## α-cristobalite SiO2(101) with 4.9 ≡Si-OH per nm² (one OH per surface Si bearing it), etch step (*NH)(*O)2SiF + HF(g) + H2O(g) → (*O)2SiF2···*NH2 + H2O(g) (HF adding across the Si-N back bond, with H2O as the proton's relay; NH in place of one of the site's O neighbours), 1.63 nm² surface cell
RPBE//r2SCAN+rVV10 results
remark: not checked against measurements
co-adsorption energy of both molecules before reaction (negative if bound): -0.52 eV
reaction energy (from the separated reactants to the separated products): 0.01 eV
reaction energy (from the separated reactants to the adsorbed products, before desorption): -0.11 eV
desorption energy of the gaseous product: 0.12 eV